Task: estimate the r2SCAN's bands fitted to HSE06's (with spin-orbit coupling) result for Cu2HfSe3 (space group C2/m) (temperature: 900, bands: hse06, carriers: holes, doping: 19).
Answer: energy gap E_g of the band structure used, at the HSE06+SOC level 1.32 eV